According to r2SCAN, a (311) slab of FeMoTi₂ in Fm-3m has a surface formation energy of 2.34 J m-2.

At the r2SCAN level, Ti₄LaBaAs₄O₂ in P4/mmm shows a net magnetization of 0.00 μB per atom.

At the r2SCAN level, a (111) slab of ScBiY₂S₆ in Ibca shows a surface formation energy of 0.48 J m-2.

At the r2SCAN+rVV10, with faces that a learned potential relaxed and DFT didn't level, Sc₂KSb₂ in I4/mmm (face: (0 0 1)) shows an E_f (5 nm NP, from slabs relaxed by MLIP, not DFT) of -0.656 eV per atom.

According to r2SCAN, interstitial H in GdBeBO4 in P1 has a binding energy for single-H insertion of -2.53 eV, a relaxation volume of one H interstitial of 1.7 Å³ and a change in total magnetic moment of the cell on adding one H atom of 1 Bohr magnetons.

At the HSE06 level, Sr4SnSi in R-3m shows a V/N of 39.9 Å3/atom.

At the r2SCAN level, Al₂Ga₂CuLi₃Ge₈N₁₆ in P1 shows a rigidity modulus of 104 GPa and a Young's modulus E of 258 GPa.

According to r2SCAN+rVV10, Yb3IrC4 in C2/m has a formation energy from the elements of -0.40 eV per atom.